{"compound": "TiNb2Mo5", "space_group": "I4/mmm", "system": "Ta substituting for Ti, 1 in 4", "method": "HSE06", "energy of substitution [eV]": -0.41}
{"compound": "Ga4Au3Ba2Ge", "space_group": "C222", "system": "Cd at the Ga position (CdGa) (site 2 of 3), 1 in 12", "method": "r2SCAN+SOC", "remark": "doubtful: it includes the strain energy of another functional's geometry", "energy of substitution [eV]": 0.27}
{"compound": "double perovskite strontium aluminum niobate", "system": "Pb at the Al position (PbAl), 1 in 4", "method": "HSE06", "remark": "doubtful: it includes the strain energy of another functional's geometry", "energy of substitution [eV]": 9.38}
{"compound": "AlIn2N3", "space_group": "P63mc", "system": "Ge at the Al position (GeAl), 1 in 8", "method": "MACE-MPA-0 (machine-learned potential)", "energy of substitution [eV]": 2.42}
{"compound": "chalcopyrite cadmium silicon diarsenide", "space_group": "I-42d", "system": "Be at the Cd position (BeCd), 1 in 8", "method": "BEEF-vdW", "remark": "doubtful: it includes the strain energy of another functional's geometry", "energy of substitution [eV]": 0.39}
{"compound": "Ti2ZrN3", "space_group": "P-3m1", "system": "Bi at the Zr position (BiZr), 1 in 8", "method": "optB88-vdW", "remark": "doubtful: it includes the strain energy of another functional's geometry", "energy of substitution [eV]": 8.38}
{"compound": "SnPbSSe", "space_group": "P2/m", "system": "Ga at the Pb position (GaPb) (next to 4 S and 2 Se), 1 in 8", "method": "BLYP", "remark": "doubtful: it includes the strain energy of another functional's geometry", "energy of substitution [eV]": 0.54}
{"compound": "Hf5Si3", "space_group": "P-31m", "system": "Sr at the Hf position (SrHf) (15-fold site), 1 in 30", "method": "vdW-DF3-opt2", "remark": "doubtful: it includes the strain energy of another functional's geometry", "energy of substitution [eV]": 2.18}
{"compound": "fluorite-type Sn2Pt", "system": "In at the Pt position (InPt), 1 in 8", "method": "HSE06", "remark": "doubtful", "energy of substitution [eV]": 2.98}
{"compound": "Au2Pd5Te", "space_group": "C2/m", "system": "Ag at the Pd position (AgPd) (next to 8 Pd and 4 Te), 1 in 20", "method": "MACE-MPA-0 (machine-learned potential)", "energy of substitution [eV]": 0.17}
{"compound": "Sn3Ge4", "space_group": "P-1", "system": "Si at the Sn position (SiSn) (site 3 of 3), 1 in 12", "method": "PET-MAD-S 1.6 (machine-learned potential)", "energy of substitution [eV]": 0.20}
{"compound": "delafossite silver gallate", "space_group": "R-3m", "system": "Al at the Ag position (AlAg), 1 in 7", "method": "HSE06", "remark": "doubtful: it includes the strain energy of another functional's geometry", "energy of substitution [eV]": -0.75}
{"compound": "BaNiO3 (barium nickel trioxide)", "space_group": "P63mc", "system": "Rb at the Ba position (RbBa), 1 in 6", "method": "PBEsol", "energy of substitution [eV]": 4.24}
{"compound": "ordered CdS0.25Te0.75", "space_group": "Pmm2", "system": "Br at the S position (BrS), 1 in 4", "method": "AM05", "remark": "doubtful: it includes the strain energy of another functional's geometry", "energy of substitution [eV]": 0.48}
{"compound": "ordered HgS0.25Se0.75", "space_group": "Pmm2", "system": "P at the Se position (PSe) (site 1 of 2), 1 in 12", "method": "PET-OMAD-S (machine-learned potential)", "energy of substitution [eV]": 1.04}
{"compound": "Cu3N (cuprous nitride)", "space_group": "Pm-3m", "system": "Ag at the Cu position (AgCu), 1 in 24", "method": "HSE06", "remark": "doubtful: it includes the strain energy of another functional's geometry", "energy of substitution [eV]": 0.89}
{"compound": "MnCaBaTe3", "space_group": "Cmcm", "system": "As at the Te position (AsTe) (6-fold site), 1 in 18", "method": "r2SCAN", "remark": "not the ground state", "energy of substitution [eV]": 1.38}
{"compound": "orthorhombic CuSrO2", "system": "Hf at the Cu position (HfCu), 1 in 8", "method": "r2SCAN+D3(BJ)", "remark": "doubtful: it includes the strain energy of another functional's geometry", "energy of substitution [eV]": -5.02}
{"compound": "NiPt5As", "space_group": "Pmmm", "system": "Sb at the As position (SbAs), 1 in 4", "method": "MACE-MPA-0 (machine-learned potential)", "energy of substitution [eV]": 0.12}
{"compound": "OsScGe", "space_group": "P-62m", "system": "As at the Ge position (AsGe) (next to 6 Os and 3 Sc), 1 in 9", "method": "PBEsol", "energy of substitution [eV]": 0.12}
{"compound": "Sn6V6Y", "space_group": "P6/mmm", "system": "Ga at the Sn position (Ga_Sn) (6-fold site), 1 in 18", "method": "PBEsol", "energy of substitution [eV]": -0.04}
{"compound": "Al16Ir7Ti6", "space_group": "Fm-3m", "system": "vanadium at the Ti position, 1 in 6", "method": "PBEsol", "energy of substitution [eV]": 0.69}
{"compound": "ZnAg2GeTe4", "space_group": "I-4", "system": "Si at the Ge position (SiGe), 1 in 4", "method": "r2SCAN+rVV10", "energy of substitution [eV]": -0.10}
{"compound": "wolframite-type GaTaO4", "space_group": "P2/c", "system": "C substituting for O (next to 2 Ga and 1 Ta), 1 in 16", "method": "r2SCAN+D3(BJ)-ATM", "energy of substitution [eV]": 8.11}
{"compound": "AlPdFeHf", "space_group": "I-4m2", "system": "Pb at the Al position (PbAl), 1 in 8", "method": "PET-OMat-S (machine-learned potential)", "energy of substitution [eV]": 1.94}
{"compound": "SnTaSSe3", "space_group": "P3m1", "system": "Cl at the S position (ClS), 1 in 4", "method": "LDA", "remark": "doubtful: it includes the strain energy of another functional's geometry", "energy of substitution [eV]": -0.68}
{"compound": "Nb5Se4", "space_group": "I4/m", "system": "As at the Nb position (AsNb) (12-fold site), 1 in 15", "method": "r2SCAN", "energy of substitution [eV]": 0.63}
{"compound": "AlPd", "space_group": "P213", "system": "Zn at the Al position (ZnAl), 1 in 16", "method": "r2SCAN", "energy of substitution [eV]": 0.97}
{"compound": "ordered Mg0.5Cd0.25Hg0.25Te", "space_group": "I-4", "system": "Sb at the Te position (SbTe), 1 in 16", "method": "r2SCAN+D3(BJ)", "remark": "doubtful: it includes the strain energy of another functional's geometry", "energy of substitution [eV]": 1.93}
{"compound": "Ta2Ba3LiO9", "space_group": "P-3m1", "system": "Ru at the Ta position (RuTa), 1 in 6", "method": "HSE06", "energy of substitution [eV]": 4.88}
{"compound": "Zn5Sr2Ge3", "space_group": "Cmm2", "system": "Li at the Zn position (LiZn) (next to 1 Ge and 4 Zn), 1 in 15", "method": "LDA", "remark": "doubtful: it includes the strain energy of another functional's geometry", "energy of substitution [eV]": 0.27}
{"compound": "A15 IrTi3", "space_group": "Pm-3n", "system": "Pd at the Ti position (PdTi), 1 in 24", "method": "SevenNet-0 (machine-learned potential)", "energy of substitution [eV]": -0.51}